First-principles data

crystal & method & remark & result \\
\hline
Si, doped with 10^18.6 cm⁻³ B, grown at 900 °C & VASP (PBEsol with hybrid band edges) & - & log₁₀ of the hole density in cm⁻³ 18.60; log₁₀ of the solubility C$_{sol}$ in cm⁻³ 19.36; μ − μ$_{sat}$ -0.293 eV \\
CuGaO2, doped with 10^20.7 cm⁻³ Mg, grown at 700 °C with anion share 0.7 and copper share 1 & our DFT code (r²SCAN) & - & log₁₀ of the hole density in cm⁻³ 19.46; E$_A$ − E$_V$ 0.452 eV; log10 of the compensating charge concentration in cm⁻³ 12.95 \\
Ta-doped (10^19 cm⁻³) WS$_2$ alloyed with 25% MoS$_2$ and grown at 900 °C with an anion share of 0.6 & VASP (PBEsol with hybrid band edges) & - & log₁₀ of the hole density in cm⁻³ 17.66; log₁₀ of the solubility C$_{sol}$ in cm⁻³ 20.53; μ − μ$_{sat}$ -0.800 eV \\
Li-doped (10^17 cm⁻³) CdTe alloyed with 8% MgTe and grown at 800 °C with an anion share of 0.65 & VASP (PBEsol) & - & log₁₀ of the hole density in cm⁻³ 17.18; E$_A$ − E$_V$ 0.0624 eV; log₁₀ of the solubility C$_{sol}$ in cm⁻³ 21.10; μ − μ$_{sat}$ -0.857 eV \\
Zn-doped (10^17.9 cm⁻³) InAs alloyed with 47% GaAs and grown at 700 °C with an anion share of 0.3 & VASP (PBEsol with hybrid band edges) & - & log₁₀ of the hole density in cm⁻³ 17.84; E$_A$ − E$_V$ 0.0190 eV; log10 of the compensating charge concentration in cm⁻³ 13.56; log₁₀ of the solubility C$_{sol}$ in cm⁻³ 19.71; μ − μ$_{sat}$ -0.614 eV \\
crystal of WS$_2$ with niobium doping of 10^20.7 per cm³, thermally annealed at 600 °C following 1100 °C growth at anion share 1 under hydrogen at 10^−4 bar & VASP (PBEsol with hybrid band edges) & hydrogen from H2 or its compound with the anion, whichever gives it the lower chemical potential & log₁₀ of the hole density in cm⁻³ 20.70; E$_A$ − E$_V$ 0.186 eV; μ − μ$_{sat}$ 0.197 eV \\
600 °C-annealed CdTe with a ZnTe content of 50% and lithium doping of 10^20.6 cm⁻³ (growth conditions: 1000 °C, anion share 1, 10^0 bar hydrogen) & HSE (33% exact exchange) defect energies in mass action & - & log₁₀ of the hole density in cm⁻³ 19.53; log10 of the compensating charge concentration in cm⁻³ 19.87; log₁₀ of the solubility C$_{sol}$ in cm⁻³ 20.84; μ − μ$_{sat}$ -0.0384 eV \\
4H-SiC with aluminum doping of 10^18.1 cm⁻³ for a growth temperature of 1600 °C and an anion share of 1 & VASP (PBEsol with hybrid band edges) & - & log₁₀ of the hole density in cm⁻³ 15.95; E$_A$ − E$_V$ 0.354 eV; log10 of the compensating charge concentration in cm⁻³ 13.36; μ − μ$_{sat}$ -0.916 eV \\
10^19.6 cm⁻³ Be-doped GaP from growth at 750 °C and anion share 0.69 & our DFT code (r²SCAN) & - & log₁₀ of the hole density in cm⁻³ 19.60; log10 of the compensating charge concentration in cm⁻³ 15.13; μ − μ$_{sat}$ 0.0970 eV \\
Ge–42% Si alloy with Ga and Sn concentrations of 10^20.2 and 10^20 cm⁻³ respectively, grown at 900 °C and a hydrogen partial pressure of 10^0 bar & HSE (25% exact exchange in Si, 33% in Ge) defect energies with mass action & - & log₁₀ of the hole density in cm⁻³ 20.20; log₁₀ of the solubility C$_{sol}$ in cm⁻³ 20.38; μ − μ$_{sat}$ -0.105 eV \\
GaSb, doped with 10^20.27 cm⁻³ Zn, grown at 700 °C with anion share 1 and 10^−1 bar of hydrogen, annealed at 450 °C & our DFT code (r²SCAN) & - & log₁₀ of the hole density in cm⁻³ 20.27; log10 of the compensating charge concentration in cm⁻³ 16.74; log₁₀ of the solubility C$_{sol}$ in cm⁻³ 20.84; μ − μ$_{sat}$ -0.439 eV \\
Be-doped (10^18.95 cm⁻³) GaP alloyed with 20% GaAs and grown at 1000 °C with an anion share of 0.45 & HSE (33% exact exchange) defect energies in mass action & - & log₁₀ of the hole density in cm⁻³ 18.95; μ − μ$_{sat}$ -0.339 eV \\
10^18.96 cm⁻³ Zn-doped GaAs from growth at 900 °C and anion share 0.45 & VASP (PBEsol) & - & log₁₀ of the hole density in cm⁻³ 18.96; E$_A$ − E$_V$ 0.0212 eV; log10 of the compensating charge concentration in cm⁻³ 14.17; μ − μ$_{sat}$ -0.854 eV \\
4H-SiC, doped with 10^17.8 cm⁻³ Al, grown at 1450 °C with anion share 1 and 10^−1 bar of hydrogen, annealed at 1200 °C & VASP (PBEsol with hybrid band edges) & hydrogen from H2 or its compound with the anion, whichever gives it the lower chemical potential & log₁₀ of the hole density in cm⁻³ 15.75; log10 of the compensating charge concentration in cm⁻³ 12.65; μ − μ$_{sat}$ -0.851 eV \\
10^19.55 cm⁻³ Be-doped BP from growth at 1100 °C and anion share 0.2 & our DFT code (r²SCAN) & - & log₁₀ of the hole density in cm⁻³ 19.55; E$_A$ − E$_V$ 0.0727 eV; μ − μ$_{sat}$ 0.0453 eV \\
Cd-doped (10^20.3 cm⁻³) GaAs alloyed with 50% GaSb and grown at 700 °C with an anion share of 0.8 & VASP (PBEsol with hybrid band edges) & - & log₁₀ of the hole density in cm⁻³ 20.17; log₁₀ of the solubility C$_{sol}$ in cm⁻³ 19.49; μ − μ$_{sat}$ 0.319 eV \\